r2SCAN+U and HSE06 gives FeVO4·H2O [P-1] an ε_inf of 4.06, an ε0 − ε∞ of 7.89, an index of refraction of 2.01, a birefringence δ of 0.093, a R (below Eg) of 0.113 and an electronic part of the polarisability (αel) of 11.5 Å³ per formula unit.
r2SCAN gives barium titanium oxide (Ba2Ti3O8) [C2/m] (remark: has imaginary modes) an ε_inf of 4.48, an index of refraction of 2.12, a birefringence δ of 0.228, a R (below Eg) of 0.128, an electronic part of the polarisability (αel) of 24.1 Å³ per formula unit and an ωLO,max of 730 cm-1.
HSE06 predicts that CdBeS2 [Pmc21] has an ε_inf of 5.15, an index of refraction of 2.27, a birefringence δ of 0.077, a R (below Eg) of 0.151 and an electronic part of the polarisability (αel) of 10.7 Å³ per formula unit.
r2SCAN predicts that ScP3O9 [Cc] has an ε_inf of 2.62, an ε0 − ε∞ of 3.68, an index of refraction of 1.62, a birefringence δ of 0.022, a R (below Eg) of 0.056 and an electronic part of the polarisability (αel) of 14.5 Å³ per formula unit.
r2SCAN and r2SCAN+rVV10 gives Ca4As2Te [Fd-3m] an ε_inf of 5.17, an ε0 − ε∞ of 3.80, an index of refraction of 2.27, a birefringence δ of 0.000, a R (below Eg) of 0.151 and an electronic part of the polarisability (αel) of 33.8 Å³ per formula unit.
r2SCAN predicts that Mg2ZnBN3 [P63/mmc] has an ε_inf of 4.40, an ε0 − ε∞ of 3.98, an index of refraction of 2.10, a birefringence δ of 0.027, a R (below Eg) of 0.126 and an electronic part of the polarisability (αel) of 10.7 Å³ per formula unit.
HSE06 predicts that Cs3SiF7 [P4/mbm] has an ε_inf of 2.13, an index of refraction of 1.46, a birefringence δ of 0.005, a R (below Eg) of 0.035 and an electronic part of the polarisability (αel) of 13.7 Å³ per formula unit.
HSE06 predicts that dipotassium rhodizonate (KC3O3) has an ε_inf of 3.24, an index of refraction of 1.80, a birefringence δ of 0.612, a R (below Eg) of 0.082 and an electronic part of the polarisability (αel) of 10.2 Å³ per formula unit.
r2SCAN predicts that gamma-WO3 has an ε_inf of 5.32, an ε0 − ε∞ of 81.4, an index of refraction of 2.31, a birefringence δ of 0.318, a R (below Eg) of 0.156 and an electronic part of the polarisability (αel) of 7.56 Å³ per formula unit. When WO3 (P21/c) is measured, the electronic permittivity is 5 (300 K), the refractive index is 2.5 (single crystal, 298 K, mean of principal indices, modified Chaulnes method) and the size of the birefringence is 0.42 (single crystal, 298 K, maximum birefringence, modified Chaulnes method).
HSE06 predicts that BaCdAsF [P4/nmm] has an ε_inf of 6.90, an index of refraction of 2.63, a birefringence δ of 0.636, a R (below Eg) of 0.201 and an electronic part of the polarisability (αel) of 14.9 Å³ per formula unit.
HSE06 gives bismuth vanadium oxide (BiV3O9) [C2221] an ε_inf of 4.14, an index of refraction of 2.03, a birefringence δ of 0.090, a R (below Eg) of 0.116 and an electronic part of the polarisability (αel) of 24.3 Å³ per formula unit.
r2SCAN predicts that zinc gallium aluminum selenide (ZnGaAlSe4) [I-4] has an ε_inf of 6.19, an ε0 − ε∞ of 2.95, an index of refraction of 2.49, a birefringence δ of 0.009, a R (below Eg) of 0.182 and an electronic part of the polarisability (αel) of 25.5 Å³ per formula unit.
HSE06 predicts that InSeF [C2/m] has an ε_inf of 4.81, an index of refraction of 2.19, a birefringence δ of 0.356, a R (below Eg) of 0.140 and an electronic part of the polarisability (αel) of 8.45 Å³ per formula unit.
r2SCAN predicts that ZnAlON [Pmc21] has an ε_inf of 4.20, an ε0 − ε∞ of 4.88, an index of refraction of 2.05, a birefringence δ of 0.012, a R (below Eg) of 0.118 and an electronic part of the polarisability (αel) of 5.47 Å³ per formula unit.
r2SCAN and r2SCAN+rVV10 predicts that cadmium zinc telluride (CdZnTe2) [I-42d] has an ε_inf of 7.71, an ε0 − ε∞ of 2.80, an index of refraction of 2.78, a birefringence δ of 0.020, a R (below Eg) of 0.221 and an electronic part of the polarisability (αel) of 20.6 Å³ per formula unit.
HSE06 gives CsB3O5 [P212121] an ε_inf of 2.39, an index of refraction of 1.55, a birefringence δ of 0.044, a R (below Eg) of 0.046 and an electronic part of the polarisability (αel) of 9.31 Å³ per formula unit. Measurements on it find a size of the birefringence of 0.059 (single crystal, approximate).
HSE06 predicts that Y3CoO6 [Cmc21] has an ε_inf of 4.09, an index of refraction of 2.02, a birefringence δ of 0.115, a R (below Eg) of 0.114 and an electronic part of the polarisability (αel) of 16.1 Å³ per formula unit.
r2SCAN gives CaLaNS [R3m] an ε_inf of 6.18, an ε0 − ε∞ of 15.8, an index of refraction of 2.49, a birefringence δ of 0.118, a R (below Eg) of 0.182 and an electronic part of the polarisability (αel) of 12.6 Å³ per formula unit.
r2SCAN and r2SCAN+rVV10 predicts that gold gallium selenide (AuGaSe2) [P42/m] has an ε_inf of 5.54, an ε0 − ε∞ of 1.30, an index of refraction of 2.35, a birefringence δ of 0.177, a R (below Eg) of 0.163 and an electronic part of the polarisability (αel) of 16.4 Å³ per formula unit.
r2SCAN and r2SCAN+rVV10 gives ThNBr [P4/nmm] an ε_inf of 5.80, an ε0 − ε∞ of 14.1, an index of refraction of 2.41, a birefringence δ of 0.172, a R (below Eg) of 0.171 and an electronic part of the polarisability (αel) of 9.33 Å³ per formula unit.
r2SCAN predicts that sodium ruthenium hydride (Na3RuH7) [P42/mnm] has an ε_inf of 3.20, an ε0 − ε∞ of 5.88, an index of refraction of 1.79, a birefringence δ of 0.020, a R (below Eg) of 0.080 and an electronic part of the polarisability (αel) of 11.9 Å³ per formula unit.
r2SCAN gives yttrium bismuth vanadium oxide (YBiV2O8) [I-4m2] an ε_inf of 4.66, an ε0 − ε∞ of 17.8, an index of refraction of 2.16, a birefringence δ of 0.253, a R (below Eg) of 0.134 and an electronic part of the polarisability (αel) of 21.7 Å³ per formula unit.
HSE06 predicts that Li4P4O8N4H4·4H2O [P-1] has an ε_inf of 2.33, an index of refraction of 1.53, a birefringence δ of 0.026, a R (below Eg) of 0.043 and an electronic part of the polarisability (αel) of 25.2 Å³ per formula unit.
r2SCAN gives erbium vanadium oxide (ErVO4) [I41/a] an ε_inf of 4.67, an ε0 − ε∞ of 10.8, an index of refraction of 2.16, a birefringence δ of 0.103, a R (below Eg) of 0.135 and an electronic part of the polarisability (αel) of 9.04 Å³ per formula unit.
HSE06 predicts that silver niobium sulfide (Ag3NbS4) [P-43m] has an ε_inf of 4.51, an index of refraction of 2.12, a birefringence δ of 0.000, a R (below Eg) of 0.129 and an electronic part of the polarisability (αel) of 27.6 Å³ per formula unit.
r2SCAN predicts that In4P6N12S [Cm] has an ε_inf of 5.52, an ε0 − ε∞ of 8.65, an index of refraction of 2.35, a birefringence δ of 0.090, a R (below Eg) of 0.162 and an electronic part of the polarisability (αel) of 44.6 Å³ per formula unit.
r2SCAN+U and HSE06 predicts that Ba3MnSb2O9 [C2/c] has an ε_inf of 3.81, an ε0 − ε∞ of 16.0, an index of refraction of 1.95, a birefringence δ of 0.036, a R (below Eg) of 0.104 and an electronic part of the polarisability (αel) of 25.6 Å³ per formula unit.
HSE06 predicts that Ba3(CO3)Cl4 [Pnma] has an ε_inf of 2.92, an index of refraction of 1.71, a birefringence δ of 0.044, a R (below Eg) of 0.069 and an electronic part of the polarisability (αel) of 23.4 Å³ per formula unit.
HSE06 predicts that orthorhombic Y2W3O12 has an ε_inf of 2.56, an index of refraction of 1.60, a birefringence δ of 0.018, a R (below Eg) of 0.053 and an electronic part of the polarisability (αel) of 29.3 Å³ per formula unit.
r2SCAN+U and HSE06 gives Ni2VO3(PO4) [Cm] an ε_inf of 3.98, an ε0 − ε∞ of 6.65, an index of refraction of 2.00, a birefringence δ of 0.049, a R (below Eg) of 0.110 and an electronic part of the polarisability (αel) of 14.5 Å³ per formula unit.
r2SCAN gives Bi3TiSbO9 [P21] an ε_inf of 5.59, an ε0 − ε∞ of 45.0, an index of refraction of 2.36, a birefringence δ of 0.072, a R (below Eg) of 0.164 and an electronic part of the polarisability (αel) of 26.9 Å³ per formula unit.
HSE06 predicts that lutetium zirconium oxide (Lu2Zr2O7) [C2/m] has an ε_inf of 3.40, an index of refraction of 1.84, a birefringence δ of 0.057, a R (below Eg) of 0.088 and an electronic part of the polarisability (αel) of 18.4 Å³ per formula unit.